DFT results

TiCa4SiO8 (space group Cmmm); MACE-MPA-0 (machine-learned potential) (remark: doubtful: the cell and its end members may not have kept one structure); enthalpy of mixing ΔH_mix from the I4/mmm end members Ca2SiO4 and Ca2TiO4: -27.51 meV/atom